According to HSE06 hybrid DFT, the rubidium tantalum oxide Rb3TaO4 (space group #62) has a calculated least direct gap of 5.05 eV, a calculated band gap with spin-orbit coupling of 5.01 eV, a density of 4.64 g/cm³ and an energy above competing phases of -102 meV/atom. According to r²SCAN, with independent particles, the barium vanadium oxide Ba2V2O7 (space group #2) (gap: own, wavelength: 224, period: 116, width: 35, height: 174) has a film's refractive index n at 224 nm of 2.19 and a film's extinction coefficient k at 224 nm of 0.68.